gas-phase reaction Cu(hfac)(NH3) → Cu(hfac) + NH3, hfac: hexafluoroacetylacetonato
functional: CCSD(T)//PBE0-D3(BJ)
bond dissociation enthalpy (BDE) at 298 K: 141.8 kJ mol⁻¹

aqueous-phase scission of the silicon–oxygen bond in Si(OSiH$_{3}$)F$_{2}$-OSiH$_{3}$ (a molecular model for SiO$_{2}$) by HF, 3 further explicit waters, etchant at 1 mol/L, associative path
functional: B3LYP-D4/C-PCM
remark: this method missed its lab check
increase in Gibbs energy at 25 °C across the pair of points setting the barrier in ωB97M-V: 59.7 kJ mol⁻¹

dissociation of GeCl$_{2}$Br into GeClBr and Cl in the gas phase
functional: CCSD(T)//ωB97X-D3(BJ)
remark: not checked against measurements
D_0: 1.93 eV

amorphous 3:1:1 indium-gallium-zinc oxide, Ga atom (bonded to 4 O; 3.12 Å from the defect) at interstitial H (charge +1; as a hydroxyl; nearest metals In at 2.6 Å, In at 2.7 Å, In at 2.8 Å, Ga at 2.8 Å and In at 3.0 Å)
functional: LAK on r2SCAN geometries
remark: such values missed their lab check; a learned potential made the glass
⁷¹Ga NMR quadrupolar coupling parameter C_Q: 10.6 MHz

the first transition state in the aqueous cleavage of the Si-C bond of SiF-CH2 at a corner of the cage Si4(CH2)6, whose other corners bear H (a cluster model of SiC) by OH⁻, 3 further explicit waters, etchant at 1 mol/L, associative path; at this point: Si-O forms
functional: B3LYP-D4/C-PCM
r(Si–C_leaving): 1.881 Å
imaginary frequency (absolute value): 158 cm⁻¹
interatomic distance r(Si-O) for the developing bond: 2.300 Å
∠(forming bond, bond to LG): 83 °

vacancy of S in free-standing monolayer WSSe (Janus 2H)
functional: HSE06
remark: not checked against measurements
ΔH$_{f}$ for q = 0 with α-S as the reservoir: 3.31 eV

the reaction SiHCH3* → SiCH3* + H* on Si-terminated PtSi(011) (axes b < a < c)
functional: harmonic transition-state theory on optB88-vdW//rev-vdW-DF2
remark: the same calculation in rev-vdW-DF2 missed its lab check on barriers
log10 of the forward rate constant in s⁻¹ at 200 °C: 8.5
log10 of the forward rate constant in s⁻¹ at 300 °C: 9.3
log10 of the forward rate constant in s⁻¹ at 400 °C: 9.8
log10 of the reverse rate constant in s⁻¹ at 300 °C, per site at unit coverages: 5.5

rutile-structured TiO$_{2}$ with Ti-site co-substitution of 1 Al and 1 Ta per 8-f.u. supercell, lowest arrangement found, (101) film clamped to the lattice of SnO2, space group P1
functional: r2SCAN+rVV10
remark: not checked against measurements; for one orientation of the dopants
effective coordination number of Al: 5.7
max. Al displacement from ideal site: 0.02 Å
mean distance between tantalum and its coordinating neighbours: 1.986 Å
length of the shortest bond to any tantalum atom: 1.940 Å
effective coordination number of Ta: 5.7
max. Ta displacement from ideal site: 0.12 Å

bare copper(111), reaction AlMe2(OiPr) → C5H12AlO* + H* (by C-H scission; AlMe2(OiPr) = isopropoxodimethylaluminium) at a full inhibitor layer of butanethiol (bound by BuSH → C4H9S* + ½ H2; 6.1 per nm²), 1.48 nm² cell, gas at 10 Pa
functional: transition-state theory on r2SCAN+rVV10
remark: not checked against measurements; a surface atom is drawn up, over an unknown barrier; from a constrained structure, not a true saddle; with estimated vibrations
Arrhenius activation energy E$_{a}$ with the adsorbed state as initial state, T = 250 °C: 2.98 eV
log10 of the pre-exponential factor for the reaction from the adsorbed state in s⁻¹ at 250 °C: 12.1
common logarithm of the forward reaction rate coefficient (per second, from the adsorbed state) at 250 °C: -16.6
log10 of the reaction probability per surface collision at 250 °C: -31.7

HCl on clean amorphous HfO$_{2}$, coverage 0.84 per nm², intact
functional: rev-vdW-DF2//r2SCAN+rVV10
remark: not checked against measurements; one small patch, and a learned potential made the glass; at best metastable, as a reacted form is lower in r2SCAN+rVV10
ΔE$_{ads}$ (negative means binding): -0.49 eV

m-ZrO$_{2}$ ($\bar{1}$11) slab in vacuum (P21/c, 6 cation layers), bare
functional: one-shot HSE06 on r2SCAN+rVV10 orbitals and geometries
remark: this method missed its lab check; the k-mesh can miss a band edge
ionisation potential from the bulk valence band maximum averaged over the two faces: 7.89 eV

Al3Sc in Pm-3m, antisite disorder, long-range order parameter 0.74, where 1 is ordered and 0 random
functional: PBEsol
typical d$_{NN}$(Sc–Sc): 3.03 Å
typical shortest Sc–Al distance for each Sc atom: 2.85 Å
typical d$_{NN}$(Al–Al): 2.85 Å

elementary step SiHCl* + * → SiCl* + H* on Ni(111)
functional: rev-vdW-DF2
remark: this method missed its lab check; the saddle is mainly another motion than the bond's breaking
activation barrier relative to the adsorbed reactant: 0.08 eV

threefold-coordinated Ga atom with one dangling bond and three N neighbours, near the interface between Al$_{2}$O$_{3}$ and Al$_{0.25}$Ga$_{0.75}$N(0001), 0.9 Å into the Al0.25Ga0.75N from interface 1, the Ga face, (0001), of Al0.25Ga0.75N against Al2O3, total charge 0, reaction: Ga• + HF → Ga-F + H
functional: r2SCAN + transition-state theory with a kT/h prefactor
remark: one path at one site in one model; the released atom ends up bonded, not free; the reactants have a lower arrangement; not checked against measurements
log₁₀ of the forward reaction rate (s⁻¹) including zero-point energy at 125 °C: 5.6
log₁₀ of the forward reaction rate (s⁻¹) including zero-point energy at 400 °C: 8.8

interstitial O at an asymmetric Σ75 (3 $\bar{4}$ 0)/(2 $\bar{1}$1 10) GB in fcc Ir, 52.2°, site ranked 2 of 132 from the most stable by a learned potential, 0.9 solute atoms per nm²
functional: r²SCAN
minimum O–Ir separation: 1.94 Å
Bader charge q$_{B}$ of the O impurity: -0.89 e
volume of the Voronoi polyhedron around the O solute: 13.2 Å³

a-SiO$_{2}$ surface with OH coverage of 4.1 nm⁻², etch step (*O)SiF3 + COF2(g) → *OCOF + SiF4(g) (COF2 breaking the last Si-O back bond; once the site has reacted with 2 HF), at the Si that starts bonded to F at 1.56, F at 1.57, F at 1.57 and O at 1.60 Å, whose 1.60 Å bond breaks, 1.45 nm² cell
functional: transition-state theory on HSE06-D3(BJ)//r2SCAN+rVV10 with a CCSD(T) cluster correction
remark: r2SCAN+rVV10 missed its lab check on barriers; one patch of a glass that a learned potential made; one site of one small amorphous model; the surface is metastable, as it has a lower form
log10(r/s⁻¹) for barrier crossing per vacant site from the gas at 1 Torr and 25 °C: -27.2
log10(r/s⁻¹) for barrier crossing per vacant site from the gas at 1 Torr and 250 °C: -15.4
log10(r/s⁻¹) for barrier crossing per vacant site from the gas at 1 Torr and 600 °C: -9.0
common logarithm of the rate coefficient in s⁻¹ for crossing the barrier from the adsorbed state at 25 °C: -22.4
common logarithm of the rate coefficient in s⁻¹ for crossing the barrier from the adsorbed state at 250 °C: -8.2
common logarithm of the rate coefficient in s⁻¹ for crossing the barrier from the adsorbed state at 600 °C: -0.6

a-InGaZnO$_{4}$ obtained at a quenching rate of 3 K ps⁻¹, metal with a share of the trapped electrons at an O vacancy holding one H (charge -1; with two electrons trapped on metals)
functional: r2SCAN ΔSCF
remark: not checked against measurements; a learned potential made the glass; most sites may ionize in a larger cell; some sites include a lasting rearrangement of the glass; most sites are probably less stable than at charge +1
Ga 2p XPS BE shift variability between sites where the probed atom is Ga (1 SD, n = 14): 0.21 eV

monoclinic (P21/c) Hf0.5Zr0.5O2 with In on 3.12% of the cation sites and Ta on 3.12% of the cation sites, stress-free, one quasi-random Hf15Zr15InTaO64 cell
functional: r²SCAN
remark: not checked against measurements
shortest cell edge in the pseudocubic setting: 5.131 Å
b$_{pc}$ (a$_{pc}$ ≤ b$_{pc}$ ≤ c$_{pc}$): 5.200 Å
maximum pseudocubic lattice parameter: 5.310 Å

amorphous Si2N2O with 1.7 NH2, 3.4 OH and 3.4 NH per nm², inhibitor layer of butanethiol (bound by BuSH + NH2* → C4H9S* + NH3), 1.18 nm² cell
functional: rev-vdW-DF2//r2SCAN+rVV10
remark: r2SCAN+rVV10 missed its lab check on layers' densities and losses; one patch of a glass that a learned potential made; the slab has a lower form; this layer may not form
differential adsorption reaction energy per molecule, 0 → 0.8 molecules/nm² (negative = exothermic): -0.35 eV

an isolated pair of neutral Cs and Lu atoms, lowest electronic state found, relative to the separate atoms
functional: scalar-relativistic Hartree-Fock
remark: not checked against measurements
interatomic potential energy U(r) at r = 0.4 Å: 8381.2 eV
interatomic potential energy U(r) at r = 0.45 Å: 5767.6 eV
interatomic potential energy U(r) at r = 0.5 Å: 4103.0 eV
interatomic potential energy U(r) at r = 0.6 Å: 2236.7 eV
interatomic potential energy U(r) at r = 0.7 Å: 1278.6 eV
interatomic potential energy U(r) at r = 0.8 Å: 761.7 eV

wurtzite-structure GaN containing 4.17 at.% strontium and 4.17 at.% zirconium relative to total cations, stress-free, one quasi-random Ga44Sr2Zr2N48 cell, single domain
functional: LDA
remark: not checked against measurements
elastic constant C$_{11}$: 322 GPa
elastic constant C$_{12}$: 137 GPa
elastic constant C$_{13}$: 108 GPa
elastic constant C$_{33}$: 339 GPa
elastic constant C$_{44}$: 84 GPa

Au$_{5}$Sn in R32
functional: r2SCAN + Boltzmann transport with electron-phonon scattering
remark: this method missed its lab check
a-axis phonon-limited resistivity at 295 K: 15.1 μΩ-cm
ρ$_{c}$(295 K), phonon-limited: 18.9 μΩ-cm
resistivity due to phonon scattering at T = 295 K (1/σ$_{avg}$, with σ averaged over directions): 16.2 μΩ-cm
carrier mean free path of the electrons at 295 K, as the ρλ product over the electron-phonon resistivity: 7.55 nm

5-layer stack of WSe2 in AbA BaB CbC BaB AbA stacking, sites lettered from the bottom, anions in capitals
functional: r2SCAN+rVV10
remark: not checked against measurements
interlayer binding energy per unit area per interface: 22.21 meV/Å²
electrostatic potential step Δφ across the slab (vacuum above minus below): 0.0 mV
out-of-plane 2D polarization (positive upward): 0.000 pC/m

AlN(10$\bar{1}$0) surface with one NH$_{2}$ bonded to each topmost Al atom and one H to each topmost N atom, reaction N-AlMe2* + NH2 → N-AlMe(CH2)* + NH3 (hydrogen abstraction by a radical; following N-H* + AlMe3 → N-AlMe2* + CH4; the grafted Al is bonded to one N and one NH2 of the surface), 0.93 nm² cell
functional: rev-vdW-DF2//r2SCAN+rVV10
remark: not checked against measurements; no other adsorption site was searched
E$_{ads}$ before reaction (negative = bound): -0.20 eV

a parallel bilayer of WS2 sliding from AbA BcB to AbA CaC stacking, under a vertical pressure of 2 GPa, sites lettered from the bottom, anions in capitals
functional: LDA
remark: not checked against measurements
fixed lattice constant (a = a$_{monolayer}$): 3.131 Å
change in the potential step ΔV = V(vacuum above) − V(vacuum below): 228.2 mV
out-of-plane 2D switchable polarisation (magnitude of ΔP$_{z}$/2): 1.010 pC/m
barrier height along the sliding path: 31.50 meV per unit cell
E$_{barrier}$/A for interlayer sliding: 3.711 meV/Å²
τ$_{max}$ for interlayer sliding: 1042 MPa

oxidation of the Si-Si bond in the silicon cluster model Si(SiH$_{3}$)(OH)$_{2}$-SiH$_{3}$ by aqueous H$_{2}$O$_{2}$/NH$_{3}$, 3 further explicit waters, etchant at 1 mol/L, its parts already together, multistep oxidation
functional: LC-ωPBE-D3(BJ)/SMD//B3LYP-D4
remark: this method missed its lab check
Gibbs free energy of association of the separated reactants into the reactant complex at 25 °C: 13.9 kJ mol⁻¹
G(TS1) − G(separated reactants) for Si–O formation at 25 °C: 54.4 kJ mol⁻¹
G(adduct intermediate) − G(separated reactants) at 25 °C: 30.4 kJ mol⁻¹
TS2 free energy relative to the sum of the isolated reactants (Si-O forms as Si-Si and O-O break with H transfer, T = 25 °C): 62.1 kJ mol⁻¹
Gibbs free energy of the product complex relative to the separated reactants at 25 °C: -523.1 kJ mol⁻¹

gaseous W(SiCl(OSiH3)2)Cl4
functional: ωB97X-D3(BJ)
dipole moment μ: 2.09 D

polar o-Hf$_{0.5}$Zr$_{0.5}$O$_{2}$ with 6.25% of the cations replaced by Sn, stress-free, one quasi-random Hf15Zr15Sn2O64 cell
functional: r²SCAN
remark: not checked against measurements
bulk modulus K (VRH): 189 GPa
G$_{H}$: 107 GPa

m-Hf$_{0.5}$Zr$_{0.5}$O$_{2}$ (100) slab in vacuum (P21/c, 6 cation layers), Hf and Zr in alternate planes, with 1 NH3 taken up on each face per 27 Å² cell
functional: HSE06 on r2SCAN+rVV10 geometries
remark: this method missed its lab check; sensitive to the arrangement of H; the k-mesh can miss a band edge
ionisation potential from the bulk valence band maximum averaged over the two faces: 6.54 eV

neutral Li atom interacting with a neutral Hg atom in vacuum, lowest electronic state found, classical scattering by the repulsive part of the potential, by centre-of-mass energy
functional: scalar-relativistic MP2
remark: not checked against measurements
σ$_{m}$ at 100 eV: 2.38 Å²
σ$_{m}$ at 300 eV: 1.25 Å²
σ$_{m}$ at 1000 eV: 0.555 Å²

amorphous In-Ga oxide (In:Ga = 3:1), O atom (bonded to 3 In at 2.04 to 2.12 Å), defect-free, quenched sample 3
functional: r²SCAN
remark: such values missed their lab check; a learned potential made the glass
¹⁷O quadrupole coupling C_Q (eQV_zz/h): 4.20 MHz
asymmetry η$_{Q}$ of the quadrupole coupling tensor: 0.46

intermediate in the aqueous oxidation of the Si-H bond of Si(GeH3)F2-H (a cluster model of SiGe) by H2O2, 3 further explicit waters, etchant at 1 mol/L, multistep oxidation; at this point: adduct
functional: B3LYP-D4/C-PCM
r(Si–H_leaving): 1.479 Å
new Si–O bond length: 1.837 Å
angle between the newly formed bond and the leaving-group bond: 91 °